Computed values

According to r²SCAN+rVV10, a gain peak (mostly the O-H stretch of weakly hydrogen-bonded OH bonded to Si) in the infrared difference spectrum (after less before, reacting groups only, field normal to the surface, 20 cm-1 line width) of the step O-HfCl3* + O → O-HfOCl2* + Cl (earlier: HfCl4 binds at O-H and loses Cl as HCl) on α-cristobalite SiO2(101) with 4.9 single silanols per nm² (1.6 nm² cell) (remark: not checked against measurements; the product may have lower forms) has an infrared intensity per cell of a single line as high as the gain peak of 13 km/mol. At the r²SCAN ΔSCF level, Mg on Ga's site next to Te on As's site in zinc-blende GaAs (F-43m) (charge 0, atom: Mg with 3 As at 2.51 Å and 1 Te at 2.75 Å, part of the defect) (remark: such values missed their lab check, which had only other elements; one k-point can split like atoms by about 0.3 eV; the frozen core may make Mg's shifts 10 to 20% too large) shows a Mg 2p core-level binding energy shift relative to substitutional Mg on the Ga site in charge state -1 of 0.48 eV, an initial-state Mg 2p binding-energy shift with respect to the Mg_Ga defect with charge -1 of 0.47 eV and a Mg 2p XPS shift due to final-state effects (referenced to magnesium substituting for gallium in the -1 charge state) of 0.01 eV. At the binary-encounter-Bethe (BEB) theory on G0W0 levels//ωB97X-D3(BJ) level, gaseous CuH(dmap) (name: (1-dimethylamino-2-propoxo)hydridocopper) (remark: not checked against measurements) shows a rate coefficient for ionization by electron impact (Maxwell–Boltzmann distribution, k_BT_e = 2 eV) of 5.1e-16 m³/s, a rate coefficient for ionization by electron impact (Maxwell–Boltzmann distribution, k_BT_e = 3 eV) of 3.9e-15 m³/s, a rate coefficient for ionization by electron impact (Maxwell–Boltzmann distribution, k_BT_e = 5 eV) of 2.5e-14 m³/s and a rate coefficient for ionization by electron impact (Maxwell–Boltzmann distribution, k_BT_e = 10 eV) of 1.3e-13 m³/s. At the HISS level, Te on O's site in wurtzite ZnO (P63mc) (net spin 0 μB at charge +6 and 1 μB at charge +5) (remark: the same atoms are lower as another defect; it has rearranged away from the named sites; one charge is never the lowest (negative U); an unsure charge correction; such values missed their lab check) shows a reorganisation energy λ for q = +6, starting at the q = +5 equilibrium geometry of 2.67 eV.